Simulation summary

Slack's formula on r²SCAN's elastic constants run on wurtzite BeO finished: lattice thermal conductivity at 300 K by Slack's formula = 129.9 W/(m K) [observed: thermal conductivity = 270 W/(m K) (substrate ceramic)]
Slack's formula on r²SCAN's elastic constants run on orthorhombic LaYO3 (Pnma) finished: lattice thermal conductivity at 300 K by Slack's formula = 5.1 W/(m K)